Simulation summary

Crystal  Space group  System  Theory  Lowest optical-branch frequency at the BZ center (negative for an imaginary mode) [cm^-1]
SnGe  Fmmm  +0.75% shear strain between [010] and [100]  PET-OMAD-S (machine-learned potential)  42.91
TaNb₂CO₂  Cm  -  SevenNet-l3i5 (machine-learned potential)  121.8
AuAgIn3  C2  -  MACE-MPA-0 (machine-learned potential)  19.76
SnSiGe₂O₈  P2/m  +1.12% shear strain between [001] and [010]  PET-MAD-S 1.6 (machine-learned potential)  149.8